Simulation summary

With r²SCAN+rVV10, we obtain for the reaction Ru(PhEt)(Et-chd) → Ru(PhEt)* + Et-chd* (Ru(PhEt)(Et-chd) = (1-ethyl-1,4-cyclohexadiene)(ethylbenzene)ruthenium) at a full inhibitor layer of ethanol (bound by EtOH → C2H5O* + ½ H2; 5.7 per nm²), less one molecule per cell, on bare Ru(0001) (1.57 nm² cell) (remark: not checked against measurements; the inhibitors move aside, over an unknown barrier) a reaction energy from the separated reactants to the adsorbed products of 0.61 eV.
Calculations on the reaction Al(N(CH3)2)F* → AlF* + N(CH3)2* on Al-terminated RuAl(100) with r²SCAN+rVV10//rev-vdW-DF2 (remark: this method puts whole depositions too far uphill) yield a ΔE of reaction with adsorbates at infinite separation of 1.01 eV.